DFT results

Calculations on CdNaP (P6̄m2) with WC yield a volume per atom of 24.0 A^3/atom.
With HSE06, we obtain for AlGaHfTi (Pmmm) a volume per atom of 17.2 A^3/atom.
Calculations on CdCu₂SiS₂TeSe (P1) with HSE06 yield a volume per atom of 22.3 A^3/atom.
With HSE03, we obtain for InZnRh₂ (P4/mmm) a volume per atom of 14.9 A^3/atom.
Calculations on CuPtWTi (Pmmm) with SCAN+rVV10 yield a volume per atom of 14.1 A^3/atom.
With rVV10, we obtain for Al₃CuTa₂ (R3̄m) a volume per atom of 15.3 A^3/atom.
Calculations on SnAuAg (I4mm) with PBEsol yield a volume per atom of 19.3 A^3/atom.
With SCAN, we obtain for Si₃Al₅ (Cmmm) a volume per atom of 15.4 A^3/atom.